MnPt₂Sb (space group No. 139), lattice parameters set to MnRh₂Sb values | PBEsol | average nearest-neighbor distance ⟨dNN⟩: 2.710 Å | mean distance d_avg of the 12 nearest atoms from the Pt site: 2.769 Å
HfTaSnS6 (space group Cm), on the lattice of HfVSnS6 | rev-vdW-DF2 | average nearest-neighbor distance ⟨dNN⟩: 2.491 Å | mean distance d_avg of the 6 nearest atoms from the Ta site: 2.473 Å
Fe₂ZnSi (space group No. 123), +4.5% strain along [001], no Poisson relaxation | PBEsol | average nearest-neighbor distance ⟨dNN⟩: 2.414 Å | shortest Zn–X distance (X in the first shell): 2.576 Å | maximum first-shell Zn–neighbour separation r_max: 3.001 Å
Ru₄NiAl₅ (space group No. 12), +3% strain along [010], no Poisson relaxation | r²SCAN | average nearest-neighbor distance ⟨dNN⟩: 2.539 Å | shortest Al–X distance (X in the first shell): 2.527 Å | maximum first-shell Al–neighbour separation r_max: 3.061 Å
KInS₂ (space group No. 56), lattice parameters set to AgInS₂ values | r²SCAN | average nearest-neighbor distance ⟨dNN⟩: 2.662 Å | mean distance d_avg of the 4 nearest atoms from the K site: 3.115 Å
InAl₆Sb₇ (space group No. 146), lattice parameters set to InGa₆Sb₇ values | HSE06 | average nearest-neighbor distance ⟨dNN⟩: 2.669 Å | mean distance d_avg of the 4 nearest atoms from the Al site: 2.664 Å
PbSn₄Se₅ (space group No. 12), +2.4% (001) biaxial strain, out-of-plane dimension fixed | r²SCAN | average nearest-neighbor distance ⟨dNN⟩: 3.021 Å | shortest Pb–X distance (X in the first shell): 3.080 Å | maximum first-shell Pb–neighbour separation r_max: 3.135 Å
FeCoPt (space group No. 62), lattice parameters set to FeCoNi values | PBEsol | average nearest-neighbor distance ⟨dNN⟩: 2.419 Å | mean distance d_avg of the 12 nearest atoms from the Pt site: 2.485 Å